r²SCAN predicts that trigonal YGaTeO6 (P-31c, No. 163) (at 600 K) has an intragrain lattice thermal conductivity along a for a grain size of 100 nm of 4.3 W/(m·K), a single-grain lattice thermal conductivity κ_l (b axis, 100 nm grain) of 4.3 W/(m·K) and a phonon thermal conductivity in the c direction inside one 100 nm grain of 3.4 W/(m·K).